Simulation summary

crystal  system  functional  remark  ΔE vs. 0.25 CaTiO₃ (perovskite) + 0.75 LaAlO₃ (perovskite) [meV per formula unit]
La/Al co-doped CaTiO₃ perovskite (6 La replacing Ca and 6 Al replacing Ti per 8 f.u.)  single quasi-random supercell, zero stress  r²SCAN+rVV10  not checked against measurements  66.1